Calculated properties

compound & symmetry & case & method & remark & result \\
\hline
intermetallic Nb$_{6}$NiGa & Pm$\bar{3}$ & - & HSE & - & electronic density of states near the Fermi level (within about 0.2 eV) 1.090 states/eV per atom \\
ScRhNiLi & F-43m & - & GGA-PBEsol & - & electronic density of states near the Fermi level (within about 0.2 eV) 0.353 states/eV per atom; average band velocity magnitude at E$_{F}$ 6.485 10⁵ m/s; Hill shear modulus 41.01 GPa; Young's modulus (Voigt–Reuss–Hill average) 109.9 GPa; elastic stiffness constant C$_{11}$ 150.3 GPa; elastic stiffness constant C$_{12}$ 96.93 GPa \\
intermetallic Co$_{9}$Al$_{2}$Ga & Immm & - & HSEsol & doubtful: the cell isn't fully relaxed & electronic density of states near the Fermi level (within about 0.4 eV) 0.274 states/eV per atom; spin polarisation near the Fermi level -15.94 %; maximum site-projected spin moment 2.353 Bohr magnetons; mixing enthalpy with respect to Fm$\bar{3}$m Co$_{3}$Al and Fm$\bar{3}$m Co$_{3}$Ga -10.59 meV atom⁻¹ \\
cesium lead trichloride (CsPbCl$_{3}$) & Cmcm & - & r²SCAN+SOC & - & calculated E$_{g}$ 2.83 eV \\
anatase TiO2 & I41/amd & +0.8% uniaxial strain along [001] & r²SCAN & - & mean strain normal to the load axis -0.234 % \\
barium scandium zirconium oxide (Ba$_{2}$ScZrO$_{6}$) & Fm$\bar{3}$m & - & OFR2 & - & electronic density of states near the Fermi level (within about 0.2 eV) 0.712 states/eV per atom \\
Na$_{2}$Sb$_{2}$STe$_{2}$Se & P1 & - & PET-OMAD-S (machine-learned potential) & - & ΔH$_{f}$ -0.51 eV atom⁻¹ \\
CsGeSbI$_{6}$ & P312 & - & DFT-LDA & doubtful: it relaxed to a cell whose proportions differ from the given one's by over 8% & elastic stiffness constant C$_{13}$ 9.94 GPa; elastic stiffness constant C$_{33}$ 11.69 GPa; elastic stiffness constant C$_{44}$ 5.44 GPa; Poisson's ratio (Hill) 0.368; isotropic aggregate V$_{P}$ 2.026 km s⁻¹; transverse sound velocity v$_{t}$ of the polycrystalline aggregate 0.926 km s⁻¹ \\